{"compound": "β-Si₃N₄ (0001) with surface densities of 6.0 nm⁻² for NH₂ and 6.0 nm⁻² for NH", "system": "N atom (in C3H9AlNO; bonded to 2 H and Al) of the adsorbed product of the step N-AlMe(OiPr)* + NH3 → N-Al(NH2)(OiPr)* + CH4 (earlier: AlMe2(OiPr) monomer binds at N-H and loses Me as CH4), coverage 0.67 per nm²", "method": "r2SCAN ΔSCF on r2SCAN+rVV10 geometries", "remark": "its lab check passed, but had no case like this; the product may have lower forms", "core-level N 1s binding energy (from the vacuum level of the adsorbate-free surface, calibrated to one measured line) [eV]": 401.48, "core-level N 1s binding-energy shift (relative to the substrate's own line) [eV]": 1.06, "initial-state part of the N 1s shift (relative to the substrate's own line) [eV]": 0.00, "final-state (screening) part of the N 1s shift (relative to the substrate's own line) [eV]": 1.06}
{"compound": "uncovered (0001) face of ruthenium", "system": "N atom (in C8H24N4Ta; bonded to 2 C and Ta; N-C 1.44 to 1.46 Å, N-Ta 2.05 Å) of reacted Ta(NMe2)5 (split into C8H24N4Ta (on Ru) and C2H6N (on Ru)), coverage 0.99 per nm²", "method": "RPBE ΔSCF on r2SCAN+rVV10 geometries", "remark": "its lab check passed, but had no case like this; other products may be lower", "core-level N 1s binding energy (from the Fermi level, calibrated to one measured line) [eV]": 398.01}